Formula & Symmetry & Method & Result \\
\hline
CdSnAsP & No. 24 & r2SCAN meta-GGA & cell volume per atom 26.9 Å3/atom \\
PbAl2S4 & Cccm & r2SCAN+rVV10 & magnetic moment 0.00 μB per atom \\